Computed values

| compound | space group | case | theory | remark | result |
|---|---|---|---|---|---|
| Nb5TaW2 | No. 139 | (100)-oriented surface, 6.9 Å thick layer | HSE06 | - | density of electronic states g(E) within roughly 0.2 eV on either side of the Fermi level 0.895 states/eV per atom |
| AsBiSr3 | No. 59 | - | PBEsol | - | reciprocal of the direction-averaged inverse hole effective mass 0.704 m_0; modulus of rigidity (Hill average) 20.22 GPa; VRH Young's modulus 50.54 GPa; Poisson's ratio from the Hill-averaged bulk and shear moduli 0.249; longitudinal wave velocity of the polycrystalline aggregate 3.426 km s⁻¹ |
| TiRh2Al | I4/mmm | (100) surface, 4.1 Å film | HISS | doubtful: it includes the strain energy of another functional's geometry | γ_surf 2.47 J/m2 |
| InAlPAs | I212121 | Cd substituting for Al, 1 in 8 | LDA | doubtful: it includes the strain energy of another functional's geometry | ΔE_sub 1.76 eV |
| Co2Ni4Pt3 | No. 12 | - | r2SCAN+rVV10 | doubtful: it includes the strain energy of another functional's geometry | E_form -0.11 eV/atom |
| Ta8V | I4/mmm | (100) surface, 9.7 Å film | PBEsol | - | density of electronic states g(E) within roughly 0.2 eV on either side of the Fermi level 0.870 states/eV per atom |
| Sc3SnO | P4/mbm | - | optB86b-vdW | - | theoretical band gap 0.00 eV |
| CdS2Se3Zn4 | No. 44 | (100)-oriented surface, 3.9 Å thick layer | r2SCAN | - | electron affinity 3.27 eV |